Simulation summary

According to PBE, Fe4NiPtB6 [Amm2] ((1+1) SL) has a mean interatomic distance between platinum and its 7 nearest neighbouring atoms of 2.252 Å.